Computed values

Compound & Space group & System & Functional & Remark & Fermi-contact hyperfine coupling a for silicon-29 [MHz] & Silicon-29 dipolar hyperfine coupling constant (A∥ − A$_{iso}$)/2 [MHz] \\
\hline
4H-SiC & P6$_3$mc, No. 186 & silicon-on-carbon antisite defect, 4H polytype, charge +1, spin 1/2, on the quasi-cubic site of C, about C1 symmetry, nucleus: Si with 4 C at 1.88 to 1.90 Å, 4.78 Å from the atom with the most spin & PBEsol on HSE06 geometries & rough, as it's sensitive to the k-mesh; the isotropic part lacks core polarization & 4.00 & -3.22 \\
β-Si$_3$N$_4$ & P6$_3$/m, No. 176 & boron substitutional on silicon next to a carbon substitutional on silicon, charge 0, spin 1/2, about C1 symmetry, nucleus: Si with 4 N at 1.72 to 1.73 Å, 1.72 Å from the atom with the most spin, the higher in isotropic coupling's size of 2 such & HSE06 & the isotropic part lacks core polarization & 32.3 & 0.57 \\
Si & - & tungsten at a substitutional site, charge 0, spin 1, about Td symmetry, nucleus: Si with 4 Si at 2.36 Å, 3.88 Å from the atom with the most spin, mean of 12 alike & HSE06 & the isotropic part lacks core polarization & -17.2 & -1.08 \\
low quartz (SiO$_2$) & - & gallium substitutional on silicon, charge 0, spin 1/2, about C1 symmetry, nucleus: Si with 4 O at 1.59 to 1.69 Å, 1.69 Å from the atom with the most spin & PBEsol on HSE06 geometries & HSE06, which gave the structure, may spread the hole too far; the isotropic part lacks core polarization & 24.5 & -0.57 \\
sinoite (Si$_2$N$_2$O) & - & germanium substitutional on silicon, charge -1, spin 1/2, about C1 symmetry, nucleus: Si with 1 O at 1.63 Å and 3 N at 1.69 to 1.74 Å, 3.1 Å from the atom with the most spin & HSE06 & this charge is never the stable one; the isotropic part lacks core polarization & -9.21 & -1.13 \\
HfSiO$_4$ & I4$_1$/amd, No. 141 & vacant oxygen site next to an interstitial hydrogen atom, charge 0, spin 1/2, about Cs symmetry, nucleus: Si with 1 H at 1.47 Å and 3 O at 1.62 Å, 3.18 Å from the atom with the most spin & PBEsol on HSE06 geometries & this charge is never the stable one; the isotropic part lacks core polarization & -330 & -9.15 \\